Simulation summary

r²SCAN gives Y<sub>5</sub>Ge<sub>4</sub> in C2/m a computed VBM–CBM gap of 0.00 eV.

r²SCAN predicts that RaMgSbH in P3m1 has a computed VBM–CBM gap of 2.15 eV.

PBEsol+D3(BJ) predicts that Ba<sub>3</sub>Sn<sub>2</sub> in P4<sub>3</sub>2<sub>1</sub>2 has a computed VBM–CBM gap of 0.45 eV.

GGA-PBEsol gives the (0001) face of CdSb<sub>2</sub> in P-3m1 (t<sub>film</sub> = 5.5 Å) a computed VBM–CBM gap of 0.00 eV.

DD-r2SCANH gives FrK2Au3Bi2 in R-3m a computed VBM–CBM gap of 1.52 eV.

HSE predicts that KCdFBrCl in Pm has a computed VBM–CBM gap of 4.62 eV.

When bulk SnSe (B29, Pnma) is measured, the band gap is 0.88 eV. HSE predicts that the (0 0 1) face of NaCl-type SnSe (t<sub>film</sub> = 14.9 Å) has a computed VBM–CBM gap of 0.20 eV.

HISS predicts that the (11-20) face of TaNbInC in P-6m2 (t<sub>film</sub> = 4.7 Å) has a computed VBM–CBM gap of 0.00 eV.

BLYP gives Ag<sub>4</sub>Al in I4/m a computed VBM–CBM gap of 0.00 eV.

HSEsol gives the (1 0 0) face of LaAg<sub>2</sub>Si<sub>2</sub> in I4/mmm (t<sub>film</sub> = 8.5 Å) a computed VBM–CBM gap of 0.00 eV.

HSE predicts that Ru<sub>12</sub>Al<sub>2</sub>Ga in I4/m has a computed VBM–CBM gap of 0.00 eV.

rVV10 predicts that a sheet of InClBr<sub>2</sub> in C2 (3 monolayers) has a computed VBM–CBM gap of 2.38 eV.